Simulation summary

According to HSE06 hybrid DFT, Al incorporated on the Si sublattice (Al_Si) in quartz (SiO₂) in P3₂21, No. 154 (charge +1, spin 1, about C2 symmetry, nucleus: O with 2 Si at 1.59 to 1.63 Å, 2.54 Å from the atom with the most spin, mean of 2 alike) (remark: HSE06, which gave the structure, may spread the hole too far) has an isotropic ¹⁷O HFCC of -5.57 MHz, an axial component of the ¹⁷O hyperfine tensor, (A∥ − A_iso)/2 of -6.84 MHz, an e²qQ/h for ¹⁷O of -4.81 MHz, a nuclear quadrupole coupling asymmetry η of 0.39, a Voronoi atomic spin population ρ of 0.075 electrons and a s-projected spin magnetization within the atom's PAW sphere of 0.002 electrons.

At the HSE06 hybrid DFT level, Si on Hf's site in monoclinic HfO2 in P21/c (charge -1, spin 1/2, about C1 symmetry, nucleus: O with 3 Hf at 2.07 to 2.13 Å, 2.76 Å from the atom with the most spin) shows an isotropic ¹⁷O HFCC of -45.5 MHz, an axial component of the ¹⁷O hyperfine tensor, (A∥ − A_iso)/2 of -4.71 MHz, an e²qQ/h for ¹⁷O of 0.92 MHz, a nuclear quadrupole coupling asymmetry η of 0.48, a Voronoi atomic spin population ρ of 0.052 electrons and a s-projected spin magnetization within the atom's PAW sphere of 0.005 electrons.

At the r²SCAN on HSE06 geometries level, In on Al's site in alpha-Al2O3 in R-3c (charge -1, spin 1/2, about C3 symmetry, nucleus: O with 3 Al at 1.82 to 1.93 Å and 1 In at 2.34 Å, 2.34 Å from the atom with the most spin, mean of 3 alike) (remark: this charge is never the stable one; in a test radical the isotropic part was over 25% off the all-electron value) shows an isotropic ¹⁷O HFCC of -33.2 MHz and an axial component of the ¹⁷O hyperfine tensor, (A∥ − A_iso)/2 of -3.13 MHz.

At the HSE06 hybrid DFT level, the Ge–N complex (Ge_In–N_O) in cubic In₂O₃ (charge +3, spin 1/2, on the In site with 6 O at a mean 2.19 Å, about C1 symmetry, nucleus: O with 1 N at 1.35 Å and 2 In at 2.30 to 2.33 Å, 1.35 Å from the atom with the most spin) shows an isotropic ¹⁷O HFCC of -23.3 MHz, an axial component of the ¹⁷O hyperfine tensor, (A∥ − A_iso)/2 of -39.9 MHz, an e²qQ/h for ¹⁷O of -11.5 MHz, a nuclear quadrupole coupling asymmetry η of 0.88, a Voronoi atomic spin population ρ of 0.221 electrons and a s-projected spin magnetization within the atom's PAW sphere of 0.004 electrons.

At the HSE06 hybrid DFT level, the F–vacancy complex (F_O–V_Ga) in monoclinic Ga₂O₃ (charge 0, spin 1, on the Ga site with 4 O at a mean 1.84 Å and the O site with 3 Ga at a mean 1.91 Å, about C1 symmetry, nucleus: O with 3 Ga at 1.86 to 2.01 Å, 4.91 Å from the atom with the most spin) shows an isotropic ¹⁷O HFCC of -27.9 MHz, an axial component of the ¹⁷O hyperfine tensor, (A∥ − A_iso)/2 of -40.3 MHz, a Voronoi atomic spin population ρ of 0.496 electrons, a s-projected spin magnetization within the atom's PAW sphere of 0.010 electrons and a PAW-sphere p spin population of the atom of 0.423 electrons.

According to r²SCAN on HSE06 geometries, Rh incorporated on the Ga sublattice (Rh_Ga) in InGaZnO₄ in P2/m, No. 10 (Ga and Zn ordered in rows, charge +1, spin 1/2, about Cs symmetry, nucleus: O with 1 Rh at 1.86 Å and 2 Zn at 2.06 Å, 1.86 Å from the atom with the most spin) (remark: in a test radical the isotropic part was over 25% off the all-electron value) has an isotropic ¹⁷O HFCC of -19.0 MHz and an axial component of the ¹⁷O hyperfine tensor, (A∥ − A_iso)/2 of -21.7 MHz.

According to HSE06 hybrid DFT, the O–O complex (Oᵢ–Oᵢ) in baddeleyite (ZrO₂) (charge +1, spin 1/2, about C1 symmetry, nucleus: O with 1 O at 1.36 Å and 3 Zr at 2.22 to 2.83 Å, part of the defect and with the most spin) has an isotropic ¹⁷O HFCC of -47.5 MHz, an axial component of the ¹⁷O hyperfine tensor, (A∥ − A_iso)/2 of -106 MHz, a Voronoi atomic spin population ρ of 0.574 electrons, a s-projected spin magnetization within the atom's PAW sphere of 0.010 electrons and a PAW-sphere p spin population of the atom of 0.520 electrons.